When La3Cu2 [I4/mmm] is calculated with OFR2, the near-Fermi-level density of states (DOS, window half-width ≈ 0.2 eV) is 1.131 states/eV per atom. We ran DFT (PBEsol) on a (10-11)-oriented surface of MoPd4 [R-3m] (9.5 Å film) (remark: doubtful) and found that its near-Fermi-level density of states (DOS, window half-width ≈ 0.2 eV) is 1.316 states/eV per atom. We ran DFT (PBEsol) on the (110) surface of ScHfRuCo [P4mm] (4.5 Å film) and found that its near-Fermi-level density of states (DOS, window half-width ≈ 0.2 eV) is 0.836 states/eV per atom and its max. atomic spin moment ms is 0.000 μB. When MoPd5 [P-62m] is calculated with DFT (PBEsol), the near-Fermi-level density of states (DOS, window half-width ≈ 0.2 eV) is 0.986 states/eV per atom, the modulus of rigidity (Hill average) is 65.45 GPa, the E_VRH is 179.4 GPa, the C11 is 341.3 GPa, the C12 is 184.9 GPa and the C13 is 155.9 GPa.